Calculated properties

Within WC, a (10$\bar{1}$0)-oriented AlInPd$_4$La$_2$ surface in P$\bar{3}$m1 (7.8 Å thick film) (remark: doubtful: it includes the strain energy of another functional's geometry) is found to have a surface energy of 1.5 J/m². MoWS$_3$Se in C2/m was studied in r²SCAN+D3(BJ), where its mean electron mass equals 0.57 electron masses. Within DFT-LDA, Zn$_{Mn}$ in Mn$_2$SrBaO$_5$ in P4/mmm (1 out of 8) (remark: not the ground state; doubtful: it includes the strain energy of another functional's geometry) is found to have a substitution energy of 0.1 eV. Neutral Cu$_{i}$ in Zn$_5$CdSeTe$_5$ in P3m1 (supercell of 36 atoms) was studied in r2SCAN meta-GGA, where its largest shift of a host atom equals 0.206 Å.